crystal & space group & functional & E_form [eV atom⁻¹] \\
\hline
Sr2ZrRh4Sb3 & P-4m2 & DFT-r2SCAN & -0.84 \\